DFT results

Within r²SCAN, Ti8CoIr (P21/m, #11) (2:2 superlattice) is found to have a mean density of states in a window of roughly ±0.4 eV centred on E_F of 1.179 states/eV per atom.